Computed values

When CaPdAu11 [C2/m] is calculated with r²SCAN, the mean Bader basin volume V_Bader of Ca is 14.2 Å³, the mean Bader basin volume V_Bader of Pd is 15.8 Å³ and the mean Bader basin volume V_Bader of Au is 19.7 Å³.
When Ca3AlN3 [P6_3/m] is calculated with r²SCAN, the mean Bader basin volume V_Bader of Ca is 13.5 Å³, the mean Bader basin volume V_Bader of Al is 6.2 Å³ and the mean Bader basin volume V_Bader of N is 21.8 Å³.
We ran r²SCAN on La2ZrIr4Ge3 [P-4m2] and found that its mean Bader basin volume V_Bader of La is 20.5 Å³, its mean Bader basin volume V_Bader of Zr is 14.1 Å³, its mean Bader basin volume V_Bader of Ir is 23.0 Å³ and its mean Bader basin volume V_Bader of Ge is 15.8 Å³.
When CsNa4Au3F12 [Im-3] is calculated with r²SCAN, the mean Bader basin volume V_Bader of Cs is 30.1 Å³, the mean Bader basin volume V_Bader of Na is 8.0 Å³, the mean Bader basin volume V_Bader of Au is 19.5 Å³ and the mean Bader basin volume V_Bader of F is 14.7 Å³.
We ran r²SCAN on Ba2RhCuGa6 [R-3m] and found that its mean Bader basin volume V_Bader of Ba is 27.7 Å³, its mean Bader basin volume V_Bader of Rh is 21.8 Å³, its mean Bader basin volume V_Bader of Cu is 18.9 Å³ and its mean Bader basin volume V_Bader of Ga is 20.6 Å³.
We ran r2SCAN+U on CaTiO(PO4) [C2/c] and found that its mean Bader basin volume V_Bader of Ca is 12.1 Å³, its mean Bader basin volume V_Bader of Ti is 8.4 Å³, its mean Bader basin volume V_Bader of P is 2.8 Å³ and its mean Bader basin volume V_Bader of O is 14.2 Å³.
When Y2Co [C2/m] is calculated with r²SCAN, the mean Bader basin volume V_Bader of Y is 23.4 Å³ and the mean Bader basin volume V_Bader of Co is 29.6 Å³.
When CuIn4 [I4/mmm] is calculated with r²SCAN, the mean Bader basin volume V_Bader of Cu is 16.4 Å³ and the mean Bader basin volume V_Bader of In is 25.6 Å³.
We ran r²SCAN on HoFe5P3 [Pnma] and found that its mean Bader basin volume V_Bader of Ho is 14.2 Å³, its mean Bader basin volume V_Bader of Fe is 10.9 Å³ and its mean Bader basin volume V_Bader of P is 16.6 Å³.
When V3FeRu2 [P4/mmm] is calculated with r²SCAN, the mean Bader basin volume V_Bader of V is 9.7 Å³, the mean Bader basin volume V_Bader of Fe is 13.6 Å³ and the mean Bader basin volume V_Bader of Ru is 17.7 Å³.
When LiMgPS4 [I-4] is calculated with r²SCAN, the mean Bader basin volume V_Bader of Li is 3.7 Å³, the mean Bader basin volume V_Bader of Mg is 6.6 Å³, the mean Bader basin volume V_Bader of P is 10.2 Å³ and the mean Bader basin volume V_Bader of S is 34.4 Å³.
We ran r²SCAN on Hf2TiC3 [P-3m1] and found that its mean Bader basin volume V_Bader of Hf is 10.9 Å³, its mean Bader basin volume V_Bader of Ti is 8.2 Å³ and its mean Bader basin volume V_Bader of C is 13.5 Å³.
When Ba2YCrO6 [Fm-3m] is calculated with r2SCAN+U, the mean Bader basin volume V_Bader of Ba is 21.8 Å³, the mean Bader basin volume V_Bader of Y is 11.7 Å³, the mean Bader basin volume V_Bader of Cr is 6.3 Å³ and the mean Bader basin volume V_Bader of O is 12.9 Å³.
We ran r²SCAN on Nb6InSn [Pm-3] and found that its mean Bader basin volume V_Bader of Nb is 17.7 Å³, its mean Bader basin volume V_Bader of In is 20.8 Å³ and its mean Bader basin volume V_Bader of Sn is 22.2 Å³.
When RbLuBeF6 [P2_1/m] is calculated with r²SCAN, the mean Bader basin volume V_Bader of Rb is 23.7 Å³, the mean Bader basin volume V_Bader of Lu is 11.1 Å³, the mean Bader basin volume V_Bader of Be is 1.3 Å³ and the mean Bader basin volume V_Bader of F is 13.9 Å³.
When Na2GeO3 [Cmc2_1] is calculated with r²SCAN, the mean Bader basin volume V_Bader of Na is 8.8 Å³, the mean Bader basin volume V_Bader of Ge is 8.3 Å³ and the mean Bader basin volume V_Bader of O is 18.9 Å³.
When ThCu3Al2 [Cmmm] is calculated with r²SCAN, the mean Bader basin volume V_Bader of Th is 22.6 Å³, the mean Bader basin volume V_Bader of Cu is 16.8 Å³ and the mean Bader basin volume V_Bader of Al is 12.7 Å³.
We ran r²SCAN on GaSi64 [P-43m] and found that its mean Bader basin volume V_Bader of Ga is 14.3 Å³ and its mean Bader basin volume V_Bader of Si is 20.1 Å³.
We ran r²SCAN on CaMgAgZn [F-43m] and found that its mean Bader basin volume V_Bader of Ca is 13.7 Å³, its mean Bader basin volume V_Bader of Mg is 8.4 Å³, its mean Bader basin volume V_Bader of Ag is 33.0 Å³ and its mean Bader basin volume V_Bader of Zn is 29.7 Å³.
When Mn4O7F [Pc] is calculated with r2SCAN+U, the mean Bader basin volume V_Bader of Mn is 6.9 Å³, the mean Bader basin volume V_Bader of O is 11.0 Å³ and the mean Bader basin volume V_Bader of F is 10.4 Å³.
We ran r²SCAN on CeRhAl [Pnma] and found that its mean Bader basin volume V_Bader of Ce is 20.4 Å³, its mean Bader basin volume V_Bader of Rh is 27.8 Å³ and its mean Bader basin volume V_Bader of Al is 11.2 Å³.
When Ti4C3P [R-3m] is calculated with r²SCAN, the mean Bader basin volume V_Bader of Ti is 8.2 Å³, the mean Bader basin volume V_Bader of C is 13.0 Å³ and the mean Bader basin volume V_Bader of P is 19.0 Å³.
When Ca8ZnSn2 [C2/m] is calculated with r²SCAN, the mean Bader basin volume V_Bader of Ca is 20.2 Å³, the mean Bader basin volume V_Bader of Zn is 69.6 Å³ and the mean Bader basin volume V_Bader of Sn is 63.7 Å³.
We ran r²SCAN on Sr6Fe(CN2)2N3 [P2_12_12] and found that its mean Bader basin volume V_Bader of Sr is 18.5 Å³, its mean Bader basin volume V_Bader of Fe is 23.0 Å³, its mean Bader basin volume V_Bader of C is 6.3 Å³ and its mean Bader basin volume V_Bader of N is 19.1 Å³.